Computed values

Task: estimate the transition-state theory with Eckart tunneling on ωB97M-V//ωB97X-D3(BJ) result for the homogeneous gas reaction in which RhCl(PF3)2 oxidatively adds Si2H6 to afford Rh(SiH3)2Cl(PF3)2 (remark: this method missed its lab check on rates; in ωB97M-V at 300 °C it's limited by collisions, so only an upper bound; overstated, as the saddle lies below the reactants; may be far slower at low pressure).
Answer: log10 k at 100 °C (high-pressure limit, k in cm³ molecule⁻¹ s⁻¹) -9.5, log10 k at 200 °C (high-pressure limit, k in cm³ molecule⁻¹ s⁻¹) -9.5, log10 k at 300 °C (high-pressure limit, k in cm³ molecule⁻¹ s⁻¹) -9.4 and log10 k at 400 °C (high-pressure limit, k in cm³ molecule⁻¹ s⁻¹) -9.5

Task: estimate the r²SCAN result for an In atom (bonded to 4 O; to 5 O without the defect; 2.38 Å from the defect) at an O vacancy (charge 0; the missing O was bonded to 3 In and 1 Zn; nearest metals In at 2.0 Å, In at 2.4 Å, Zn at 2.6 Å, In at 2.8 Å and Zn at 3.4 Å) in amorphous In-Zn-O with In:Zn = 1:1 (remark: such values missed their lab check, which had only other elements; a learned potential made the glass).
Answer: ¹¹⁵In quadrupolar coupling constant C_Q 161 MHz and asymmetry parameter of the nuclear quadrupole interaction 0.55

Q: What does RPBE-D3(0) on r2SCAN+rVV10 geometries give for one Si atom on free-standing graphene with a divacancy (remark: r2SCAN+rVV10 missed the one such barrier measured; only between two bound sites, not for getting free; partly strain, at r2SCAN+rVV10's lattice constant)?
A: The barrier to pass through the sheet from its deepest site is 4.75 eV.

Task: estimate the r²SCAN result for Rh_i in alpha-Al2O3 (total spin moment of 1 μB in the 0 charge state and 0 μB in the -1 charge state) (remark: such values missed their lab check).
Answer: structural relaxation energy of the q = 0 state from the atomic positions of the q = -1 state 1.93 eV and structural relaxation energy of the q = -1 state from the atomic positions of the q = 0 state 1.87 eV

Q: What does B2GP-PLYP-D3(BJ)//ωB97X-D3(BJ) give for gaseous SF4Cl (name: chlorotetrafluorosulfur) (remark: not checked against measurements)?
A: The vertical ionization energy is 10.94 eV, the vertical EA is 3.06 eV and the VDE (anion) is 4.93 eV.

Task: estimate the HISS result for Cr_Ge in diamond-cubic Ge (total spin moment of 2 μB in the 0 charge state and 3 μB in the -1 charge state) (remark: may be a broken-symmetry spin state).
Answer: mass-weighted structural difference ΔQ = (Σ mi ΔR_i²)^½ between charge states 0 and -1 3.15 amu^½ Å and maximum displacement of any atom between the q = 0 and q = -1 geometries 0.15 angstrom

Q: What does transition-state theory on HSE06-D3(BJ)//r2SCAN+rVV10 (no better than guessing on published processes) give for the initial uptake of MoO2Cl2 after the inhibitor (dimethylamino)trimethylsilane (100 Pa; a layer with a one-molecule gap in each cell wherever it stays) on Cl-passivated Si(100)-2×1 surface (one Cl per dimer atom) relative to amorphous HfO2 with 6.7 OH groups per nm² (partial pressure of the precursor: 10 Pa) (remark: r2SCAN+rVV10 missed its lab check on sticking probabilities; first steps on ideal surfaces, not a film's selectivity; one patch of a glass that a learned potential made; the limits are for a further step that takes 1 s or no time; this approach missed its lab check on selectivity)?
A: The log10(uptake rate on Cl-terminated Si / uptake rate on HfO2) at 250 °C (lower bound) is -13.7 and the upper bound of log₁₀ of the uptake rate on chlorine-terminated silicon relative to HfO2 at 250 °C is -7.4.

Task: estimate the r2SCAN+rVV10//rev-vdW-DF2 result for an adlayer of Me-amd on Si-terminated IrSi(011) (axes b < a < c) (1.57 nm² cell, Me-amd: N,N'-dimethylacetamidinate) (remark: not checked against measurements).
Answer: mean energy of formation per adspecies at a surface density of 0.6 nm⁻², relative to CH4(g), NH3(g) and H2(g) 2.74 eV, mean energy of formation per adspecies at a surface density of 1.3 nm⁻², relative to CH4(g), NH3(g) and H2(g) 2.83 eV, mean energy of formation per adspecies at a surface density of 1.9 nm⁻², relative to CH4(g), NH3(g) and H2(g) 2.98 eV, mean energy of formation per adspecies at a surface density of 2.5 nm⁻², relative to CH4(g), NH3(g) and H2(g) 3.05 eV, mean energy of formation per adspecies at a surface density of 3.2 nm⁻², relative to CH4(g), NH3(g) and H2(g) 3.25 eV and mean energy of formation per adspecies at a surface density of 3.8 nm⁻², relative to CH4(g), NH3(g) and H2(g) 3.54 eV